Calculated properties

SG4 predicts that a (001)-oriented film of Ca3Ni4In4 (film thickness ~8 Å, plane indexed on the ordered lattice) has a vacuum work function of 4.01 eV.
vdW-DF3-opt2 gives the CaZn3Ge2 (100) surface in C2/m, no. 12 (14.4 Å thick) a vacuum work function of 4.35 eV.
HSE06 gives the (11-20) surface of Zr6AlO in R-3 (12.5 Å film) a vacuum work function of 3.62 eV.
SG4 predicts that a (110)-oriented film of TiTaMoIr (ca. 9 Å thick, outermost iridium exchanged for rhodium) has a vacuum work function of 4.52 eV.
MS-B86bl gives the SrCuGa2Al (100) surface in I-4m2, no. 119 (10.5 Å thick) a vacuum work function of 3.55 eV.
HISS gives the Ti3TaW4 (100) surface in Cmm2, no. 35 (4.7 Å thick) a vacuum work function of 3.59 eV.
LDA gives the MgGaAs (100) surface in C2, no. 5 (11.1 Å thick) a vacuum work function of 4.42 eV.
r2SCAN gives a (11-20)-oriented film of TaNi2P2 (≈15-Å-thick layer with the outermost Ni substituted by Co, indices in the ordered crystal's lattice basis) (remark: doubtful) a vacuum work function of 4.62 eV.
r2SCAN predicts that a (110)-oriented film of W2PtPd3 (film thickness ~9 Å, plane indexed on the ordered lattice) has a vacuum work function of 5.14 eV.
HSE06 gives the YNi4Sb2 (100) surface in P4_2/mnm, no. 136 (11.1 Å thick) (remark: doubtful: the cells may differ in a second way, such as a distortion that only some of them made, so their differences needn't come from the stated change) a vacuum work function of 4.17 eV.
PBEsol predicts that the Ba2PdO3 (001) surface in Immm, no. 71 (19.8 Å thick) has a vacuum work function of 2.29 eV.
HSEsol predicts that the Ti3W3Al2 (10-10) surface in R32, no. 155 (10.2 Å thick) has a vacuum work function of 4.04 eV.
r2SCAN+rVV10 predicts that the Ba4Rh2AuZn (11-20) surface in P-6m2, no. 187 (4.5 Å thick) has a vacuum work function of 2.55 eV.
r2SCAN gives a neutral arsenic-on-sulfur antisite (next to 1 S) in a sheet of AsS2 (simulation box of 30 atoms) (remark: doubtful) a vacuum work function of 5.50 eV.
r2SCAN gives the Mg2Ir3Zn3 (010) surface in Amm2, no. 38 (11.8 Å thick) a vacuum work function of 4.52 eV.
r2SCAN predicts that the (110) surface of Ir5InGa4 in P4/mmm (8.5 Å film) has a vacuum work function of 5.00 eV.
PBEsol gives the FeCo5Zn2 (100) surface in I4/mmm, no. 139 (3.9 Å thick) a vacuum work function of 4.60 eV.
PBEsol gives a (001) slab of wilkmanite (Ni3Se4) (15.8 Å thick) a vacuum work function of 5.21 eV.
optPBE-vdW gives the Cu4MnSe4 (001) surface in I-42m, no. 121 (5.6 Å thick) a vacuum work function of 4.69 eV.
r2SCAN gives the SrYGa4 (100) surface in I-4m2, no. 119 (6.3 Å thick) a vacuum work function of 3.65 eV.
optB86b-vdW predicts that the (110) surface of PtGaGe in F-43m (4.2 Å film) (remark: doubtful) has a vacuum work function of 4.76 eV.
LDA predicts that the PtNi4 (110) surface in I4/m, no. 87 (4.0 Å thick) has a vacuum work function of 4.87 eV.
HSE06 predicts that the MoSi2 (001) surface in Pnma, no. 62 (8.4 Å thick) has a vacuum work function of 3.73 eV. As measured, MoSi2 (I4/mmm) has a work function of 4.73 eV.
r2SCAN predicts that the (110) surface of PtNiSb4 in P2/m (9.5 Å film) has a vacuum work function of 4.70 eV.
PBEsol gives a (110)-oriented film of NbMnCoGa (ca. 10 Å thick, outermost cobalt exchanged for nickel) a vacuum work function of 4.57 eV.
r2SCAN predicts that the (100) surface of MnFe7 in I4/mmm (9.9 Å film) (remark: doubtful) has a vacuum work function of 4.66 eV.
PBEsol gives a (100)-oriented film of YMnSiN (≈7-Å-thick layer with the outermost Mn substituted by Co, indices in the ordered crystal's lattice basis) a vacuum work function of 3.70 eV.
LDA gives the TiGaAl (001) surface in I4_1/amd, no. 141 (6.0 Å thick) a vacuum work function of 4.46 eV.
MS-PBEl predicts that the Ta5Ru (110) surface in P4/mmm, no. 123 (9.1 Å thick) has a vacuum work function of 4.54 eV.
r2SCAN predicts that the VCrFe2 (110) surface in F-43m, no. 216 (8.0 Å thick) (remark: doubtful) has a vacuum work function of 4.82 eV.
r2SCAN+D3(BJ) gives a 2D form of HfZr2TiTe8 in P2/m, no. 10 (2 layers thick) a vacuum work function of 4.96 eV.
r2SCAN gives the Ag2Te3 (001) surface in Immm, no. 71 (9.9 Å thick) (remark: doubtful) a vacuum work function of 5.04 eV.